Calculated properties

Calculations on Se(Te) (next to 1 Pt and 2 Sn) in Pt1 S2 Sn1 Te2 (Pm) (12.5% Se doping) with HSE06+D3 yield a calculated maximum gap around the Fermi energy of 0.778 eV and a calculated HOMO-LUMO gap of 0.778 eV.
Calculations on W(Mo) in Mo2 Ni1 Ru3 (P-6m2) (25% W doping) with PBEsol yield a cell length a of 2.725 Å, a c-axis lattice parameter of 12.75 Å, a mean dopant–neighbour distance over the 12 closest atoms of 2.711 Å and a relative change in volume per atom of 0.373 %.
Calculations on the (010) Ca5 O6 Sr1 surface (C2/m) (10.3 Å thick layer) with MACE-MPA-0 (machine-learned potential) yield a γ_surf of 1.48 J/m2.
With HSE06, we obtain for Ag1 Al2 Cu1 Te4 (I-42m) a heat of formation of -0.48 eV/atom.
With PBEsol, we obtain for Cr substituting for Mn in a sheet of VMn3Te8 (1 in 9) a work function Φ of 4.64 eV.
With HSE06, we obtain for the (100) surface of Ag3PTe4 (Pmn21) (17.3 Å film) an electron affinity (EA) of 3.61 eV.
Calculations on Si substituting for P (site 1 of 3) in Ga4Al2P3As3 (Pm) (1 in 6) with SevenNet-l3i5 (machine-learned potential) yield a substitution energy of 1.73 eV.
Calculations on Pb substituting for Sb in Hf6IrSb2 (P31m) (1 in 6) with optB88-vdW (remark: doubtful: it includes the strain energy of another functional's geometry) yield a substitution energy of 1.40 eV.
With r2SCAN, we obtain for ordered Ni3Si3.5Ge0.5 (Pm) a density of states N(E) averaged over approximately EF ± 0.4 eV of 0.308 states/eV per atom and a formation energy referenced to the R-3m phases of Ni3Si4 and Ni3Ge4 of 19.38 meV per atom.
With r2SCAN, we obtain for Ga substituting for Ge in MgLu2Ge2 (P4/mbm) (1 in 12) a density of states N(E) averaged over approximately EF ± 0.4 eV of 0.292 states/eV per atom.
With HSE06, we obtain for As(S) (site 2 of 2) in ordered SrS0.8Se0.2 (C2/m) (site fraction 1/12) a cell length a of 14.35 Å, a unit-cell edge length b of 4.332 Å, a c-axis lattice parameter of 10.50 Å, a mean dopant–neighbour distance over the 6 closest atoms of 3.119 Å and a relative change in volume per atom of 1.245 %.
With r²SCAN+D3(BJ), we obtain for a neutral O interstitial in Ti5Ta2Pd (Fmm2) (32-atom cell) a density of states N(E) averaged over approximately EF ± 0.4 eV of 1.147 states/eV per atom.
Calculations on the (10-10) Gd1 Os2 surface (P63/mmc) (9.1 Å thick layer) with PBEsol yield a γ_surf of 2.26 J/m2.
Calculations on Y substituting for Mg in MgVO2 (C2/m) (1 in 8) with PBEsol yield a substitution energy of 0.49 eV.
Calculations on ordered Mg0.5Cd0.5S (Cm) with PET-MAD-S 1.6 (machine-learned potential) yield a volume per atom of 24.0 Å^3/atom.
With HSE06, we obtain for the (001) Ga2 Sr5 surface (C2/c) (12.1 Å thick layer) a work function Φ of 2.75 eV.